Computed values

With r²SCAN, we obtain for recoil-free γ-ray resonance absorption by gold-197 in orthorhombic Au2Zn (Immm) a quadrupole splitting ΔE_Q of Au of 0.78 mm/s, an Au-site V_zz of 7.31 ×10²¹ V/m² and an Au-site field-gradient asymmetry parameter of 0.24.
Calculations on recoil-free γ-ray resonance absorption by iridium-193 in monoclinic LaIrC2 (Cc) with r²SCAN yield a quadrupole splitting ΔE_Q of Ir of 8.66 mm/s, an Ir-site V_zz of 55.8 ×10²¹ V/m² and an Ir-site field-gradient asymmetry parameter of 0.21.
With r2SCAN+rVV10, we obtain for recoil-free γ-ray resonance absorption by gold-197 in triclinic Na2HgAuBr6 (P1) a quadrupole splitting ΔE_Q of Au of 0.83 mm/s, an Au-site V_zz of 7.84 ×10²¹ V/m² and an Au-site field-gradient asymmetry parameter of 0.05.
With r²SCAN, we obtain for recoil-free γ-ray resonance absorption by gold-197 in hexagonal AuGaGe (P6_3mc) a quadrupole splitting ΔE_Q of Au of 4.23 mm/s, an Au-site V_zz of 39.9 ×10²¹ V/m² and an Au-site field-gradient asymmetry parameter of 0.00.
With r²SCAN, we obtain for recoil-free γ-ray resonance absorption by iridium-193 in tetragonal Na2IrF6 (disodium hexafluoroiridate) (P4_2/mnm) a quadrupole splitting ΔE_Q of Ir of -6.63 mm/s, an Ir-site V_zz of -42.9 ×10²¹ V/m² and an Ir-site field-gradient asymmetry parameter of 0.13.
Calculations on the 197Au Mössbauer spectrum of Ag14AuAs (Amm2) with r²SCAN yield a quadrupole splitting ΔE_Q of Au of -0.65 mm/s, an Au-site V_zz of -6.02 ×10²¹ V/m² and an Au-site field-gradient asymmetry parameter of 0.33.
Calculations on recoil-free γ-ray resonance absorption by gold-197 in monoclinic Ba8PdAgAu2 (P2/m) with r²SCAN yield a quadrupole splitting ΔE_Q of Au of 0.60 mm/s, an Au-site V_zz of 5.23 ×10²¹ V/m² and an Au-site field-gradient asymmetry parameter of 0.70.
Calculations on recoil-free γ-ray resonance absorption by gold-197 in tetragonal K5PdAuO2 (P4/mmm) with r2SCAN+rVV10 yield a quadrupole splitting ΔE_Q of Au of -0.04 mm/s, an Au-site V_zz of -0.40 ×10²¹ V/m² and an Au-site field-gradient asymmetry parameter of 0.00.
With r²SCAN, we obtain for recoil-free γ-ray resonance absorption by iridium-193 in tetragonal Zr2IrGe2 (P4/mbm) a quadrupole splitting ΔE_Q of Ir of -2.14 mm/s, an Ir-site V_zz of -13.9 ×10²¹ V/m² and an Ir-site field-gradient asymmetry parameter of 0.00.
Calculations on recoil-free γ-ray resonance absorption by iridium-193 in tetragonal MgIrPd2B (P4/mmm) with r²SCAN yield a quadrupole splitting ΔE_Q of Ir of -3.51 mm/s, an Ir-site V_zz of -22.7 ×10²¹ V/m² and an Ir-site field-gradient asymmetry parameter of 0.00.
Calculations on recoil-free γ-ray resonance absorption by gold-197 in monoclinic Cs2CeAu2Se4 (C2/m) with r2SCAN+rVV10 yield a quadrupole splitting ΔE_Q of Au of 2.49 mm/s, an Au-site V_zz of 23.4 ×10²¹ V/m² and an Au-site field-gradient asymmetry parameter of 0.17.
Calculations on recoil-free γ-ray resonance absorption by gold-197 in monoclinic Ag2AuF6 (P2_1/c) with r²SCAN yield a quadrupole splitting ΔE_Q of Au of -1.78 mm/s, an Au-site V_zz of -16.5 ×10²¹ V/m² and an Au-site field-gradient asymmetry parameter of 0.33.
With r²SCAN, we obtain for recoil-free γ-ray resonance absorption by gold-197 in monoclinic Ba3PdAu (C2/m) a quadrupole splitting ΔE_Q of Au of -0.66 mm/s, an Au-site V_zz of -6.21 ×10²¹ V/m² and an Au-site field-gradient asymmetry parameter of 0.21.
With r²SCAN, we obtain for recoil-free γ-ray resonance absorption by iridium-193 in tetragonal RhIrPt (I4mm) a quadrupole splitting ΔE_Q of Ir of 0.11 mm/s, an Ir-site V_zz of 0.69 ×10²¹ V/m² and an Ir-site field-gradient asymmetry parameter of 0.00.
Calculations on recoil-free γ-ray resonance absorption by iridium-193 in orthorhombic Tm3Ir (Pnma) with r²SCAN yield a quadrupole splitting ΔE_Q of Ir of 2.99 mm/s, an Ir-site V_zz of 19.3 ×10²¹ V/m² and an Ir-site field-gradient asymmetry parameter of 0.21.
Calculations on recoil-free γ-ray resonance absorption by iridium-193 in monoclinic BaY3Ir (P2_1/m) with r²SCAN yield a quadrupole splitting ΔE_Q of Ir of -3.80 mm/s, an Ir-site V_zz of -23.9 ×10²¹ V/m² and an Ir-site field-gradient asymmetry parameter of 0.42.